Q: What does r2SCAN with independent particles and HSE06's gap, where absorption reaches 1 per μm give for tristrontium aluminate in I4/mmm, No. 139 (gap: HSE06, wavelength: 589, thickness: 500) (remark: by direct transitions alone, 0.98 eV above the indirect gap)?
A: The photon energy at which absorption reaches 1 per μm is 4.63 eV.

Q: What does r2SCAN+rVV10 give for LiScSiO4 in Pnma?
A: The magnetic moment is 0.00 μB per atom.